Calculated properties

| Formula | System | Functional | Remark | Result |
|---|---|---|---|---|
| α-cristobalite SiO2(101) surface with 4.9 single silanol groups per nm² | surface O atom (bonded to Si, and to P of the adsorbate; 0.1 Å above the adsorbate-free surface's top heavy atom) beside the adsorbed product of the step O-H* + PO(OMe)3 → O-PO(OMe)2* + MeOH, surface coverage 0.61 nm⁻² | r²SCAN+rVV10 | the product may have lower forms | bond length O-Si 1.65 Å; bond length O-P (to the adsorbate) 1.58 Å |
| (0001)-oriented β-Si3N4 with surface concentrations of 6.0 × 10¹⁴ OH/cm² and 6.0 × 10¹⁴ NH/cm² | surface O atom (bonded to Si; accepting 3 H bonds from N; level with the adsorbate-free surface's top heavy atom) beside reacted Ta(NtBu)(NEt2)3 (turned into C16H40N4Ta (with H from the slab, with no bond to the surface)), surface coverage 0.67 nm⁻² | r²SCAN+rVV10 | the surface is metastable, as it has a lower form; other products may be lower | bond length O-Si 1.58 Å; shortest hydrogen-bond length from H to its acceptor (accepted from N) 1.55 Å |